Calculated properties

We ran r2SCAN+U on FeLiNd₂O₆ (space group R-3) and found that its energy of formation is -2.70 eV per atom.

When B₂Li₄O₅ (space group C2/c) is calculated with DFT (r2SCAN), the nearest neighbours (B–O) is 1.36 Å and the nearest neighbours (Li–O) is 1.91 Å.

We ran r2SCAN+rVV10 on C₄H₅ON₂Br (space group P-1) and found that its bulk over shear modulus is 2.29, its longitudinal sound speed is 3.07 km/s, its transverse sound speed is 1.61 km/s, its mean sound speed is 1.81 km/s, its Debye temperature is 244 K and its minimum lattice thermal conductivity is 0.72 W/(m K).

We ran DFT (r2SCAN) on IrLaSc (space group P4/nmm) and found that its electrons per atom (filled shells, La 5d) is 2.4, its band centre from the Fermi level (filled shells, La 5d) is -1.98 eV, its electrons per atom (filled shells, La 4f) is 0.2, its band centre from the Fermi level (filled shells, La 4f) is -2.30 eV, its electrons per atom (filled shells, Sc 3d) is 1.8 and its band centre from the Fermi level (filled shells, Sc 3d) is -2.08 eV.